[learned potential, on a structure that it relaxed and DFT didn't] Rh4Ga3Ge(110) surface in Im-3m, no. 229: E_ads(C) from an ML potential on its own relaxed geometry without DFT relaxation = 3.65 eV, CH3 adsorption energy from a machine learning potential (structure relaxed with that potential, not DFT) = 0.85 eV, adsorption energy difference (C minus CH3) from a machine-learning interatomic potential at its own optimized geometry without DFT reoptimization = 2.80 eV
[learned potential, on a structure that it relaxed and DFT didn't] IrAlSi(111) surface in F-43m, no. 216: E_ads(C) from an ML potential on its own relaxed geometry without DFT relaxation = 2.73 eV, CH3 adsorption energy from a machine learning potential (structure relaxed with that potential, not DFT) = 0.08 eV, adsorption energy difference (C minus CH3) from a machine-learning interatomic potential at its own optimized geometry without DFT reoptimization = 2.65 eV
[learned potential, on a structure that it relaxed and DFT didn't] PdPtSn2(10-10) surface in P-3m1, no. 164: E_ads(C) from an ML potential on its own relaxed geometry without DFT relaxation = 4.18 eV, CH3 adsorption energy from a machine learning potential (structure relaxed with that potential, not DFT) = 0.42 eV, adsorption energy difference (C minus CH3) from a machine-learning interatomic potential at its own optimized geometry without DFT reoptimization = 3.76 eV
[learned potential, on a structure that it relaxed and DFT didn't] HfPd3(111) surface in Pm-3m, no. 221: E_ads(C) from an ML potential on its own relaxed geometry without DFT relaxation = 3.81 eV, CH3 adsorption energy from a machine learning potential (structure relaxed with that potential, not DFT) = 0.47 eV, adsorption energy difference (C minus CH3) from a machine-learning interatomic potential at its own optimized geometry without DFT reoptimization = 3.34 eV